Al3As2Sb (P3m1), at 1 GPa | GGA-PBEsol | lowest ω_opt(Γ) (< 0 if imaginary) 34.22 cm⁻¹ | Tr(κL)/3 at 300 K 20.47 W m-1 K-1 | lattice thermal conductivity perpendicular to the c axis at 300 K 24.99 W m-1 K-1 | average κL at 300 K (isotopically pure) 20.59 W m-1 K-1
H2HfSe (R3m, no. 160) | GGA-PBEsol | lowest ω_opt(Γ) (< 0 if imaginary) 171.0 cm⁻¹
beryllium gallium aluminum telluride (BeGaAlTe4) (I-4, no. 82) | PET-MAD-S 1.6+D3(BJ) (machine-learned potential) | lowest ω_opt(Γ) (< 0 if imaginary) 74.15 cm⁻¹
C2HfSi (P63mc, no. 186) | r²SCAN | lowest ω_opt(Γ) (< 0 if imaginary) 51.27 cm⁻¹
intermetallic Y4Au3Cd (P4/mmm, no. 123), constrained to the Y4Au3Zn lattice | PET-MAD-S 1.6 (machine-learned potential) | lowest ω_opt(Γ) (< 0 if imaginary) 39.82 cm⁻¹
sodium cadmium tin bromide (Na2CdSnBr6) (R3, no. 146) | PET-MAD-S 1.6 (machine-learned potential) | lowest ω_opt(Γ) (< 0 if imaginary) 49.85 cm⁻¹
AlBCu2S4 (I-4, no. 82), biaxially strained by +1.6% in the (001) plane | SevenNet-0 (machine-learned potential) | lowest ω_opt(Γ) (< 0 if imaginary) 80.15 cm⁻¹
vanadium titanium carbide (V4TiC4) (I4/m, no. 87) | HSE | lowest ω_opt(Γ) (< 0 if imaginary) 222.9 cm⁻¹